DFT results

We ran transition-state theory on optB88-vdW//r²SCAN+rVV10 (no better than guessing on published processes) on the initial uptake of RuO4 after the inhibitor pyrrole (100 Pa; a layer with a one-molecule gap in each cell wherever it stays) on clean Cu(111) vs. SiOCH modelled as methylated a-SiO2 with 2.8 Si-CH3/nm² and 1.4 OH/nm² (p_precursor = 10 Pa) (remark: r2SCAN+rVV10 missed its lab check on sticking probabilities; first steps on ideal surfaces, not a film's selectivity; one patch of a glass that a learned potential made; the slab may have a lower form; this approach missed its lab check on selectivity; uptake on Cu(111) is rough; uptake on SiOCH may be too low) and found that its log10 of the uptake rate on Cu(111) over that on SiOCH (150 °C) is 12.0, its log10 of the uptake rate on Cu(111) over that on SiOCH (250 °C) is 10.5 and its log10 of the uptake rate on Cu(111) over that on SiOCH (350 °C) is 9.5.